{"compound": "amorphous Ge28Se50Te22", "method": "r2SCAN+rVV10", "remark": "a learned potential made the glass", "density [g/cm³]": 4.522, "Young's modulus [GPa]": 16.1, "mean coordination": 2.57, "mean bond length [Å]": 2.459, "formation energy [eV/atom]": -0.121}
{"compound": "a-Zr18.1Hf10.8La7.2O54.3N9.6", "method": "r2SCAN", "remark": "a learned potential made the glass", "static dielectric constant": 22.2}
{"compound": "amorphous germanium-silicon-arsenic-sulfur (25 at.% Ge, 10 at.% Si, 24 at.% As and 41 at.% S)", "method": "r2SCAN+D3", "remark": "a learned potential made the glass", "formation energy [eV/atom]": -0.221}
{"compound": "amorphous arsenic-antimony-tellurium (50 at.% As, 7 at.% Sb and 43 at.% Te)", "method": "r2SCAN with HSE06's shift", "remark": "a learned potential made the glass", "refractive index at 1550 nm": 4.596}
{"compound": "amorphous Ge50As19S31", "method": "r2SCAN+rVV10", "remark": "a learned potential made the glass", "density [g/cm³]": 4.239, "Young's modulus [GPa]": 45.8, "mean coordination": 3.19, "mean bond length [Å]": 2.402, "formation energy [eV/atom]": -0.0517}
{"compound": "amorphous silicon-tellurium-selenium (25 at.% Si, 40 at.% Te and 35 at.% Se)", "method": "r2SCAN+rVV10", "remark": "a learned potential made the glass", "density [g/cm³]": 4.162, "Young's modulus [GPa]": 13.4, "mean coordination": 2.53, "mean bond length [Å]": 2.452, "formation energy [eV/atom]": -0.172}
{"compound": "amorphous germanium-tellurium-selenium-sulfur (30 at.% Ge, 39 at.% Te, 5 at.% Se and 26 at.% S)", "method": "r2SCAN+rVV10", "remark": "a learned potential made the glass", "density [g/cm³]": 4.469, "Young's modulus [GPa]": 20.8, "mean coordination": 2.64, "mean bond length [Å]": 2.481, "formation energy [eV/atom]": -0.0940}
{"compound": "a-Ta12.8Ti10.6Hf7.8O68.8", "method": "r2SCAN+rVV10", "remark": "a learned potential made the glass", "density [g/cm³]": 7.091, "Young's modulus [GPa]": 109, "mean coordination of the cations": 5.84, "mean bond length [Å]": 1.999, "formation energy [eV/atom]": -3.27}
{"compound": "glassy Zn–W–O (33.3 at.% Zn, 8.3 at.% W and 58.3 at.% O)", "method": "r2SCAN", "remark": "a learned potential made the glass", "static dielectric constant": 13.1}
{"compound": "a-Si16.2Li15B11.5O57.3", "method": "r2SCAN", "remark": "a learned potential made the glass", "static dielectric constant": 5.64}
{"compound": "amorphous Sb56Si13S31", "method": "r2SCAN with HSE06's shift", "remark": "a learned potential made the glass; this method failed a lab check: Tauc gap, between like materials", "theoretical Tauc gap [eV]": 0.383}
{"compound": "amorphous Ge10Se50Te40", "method": "r2SCAN with HSE06's shift", "remark": "a learned potential made the glass", "refractive index at 1550 nm": 3.744}